DFT results

1. Mg2ZnSSeTe [C2]: HSE06 D_calc 3.744 g/cm^3, nearest-neighbor distance averaged over all atoms 2.506 Å, lattice constant a 5.976 Å, lattice parameter b 17.56 Å, lattice parameter c 5.960 Å, conventional unit cell angle β 90.11 deg
2. CaCdSe2 [R-3m]: r2SCAN D_calc 5.229 g/cm^3, nearest-neighbor distance averaged over all atoms 2.889 Å, lattice constant a 4.139 Å, lattice parameter c 19.93 Å, average distance from the Cd site to its 6 nearest neighbors 2.867 Å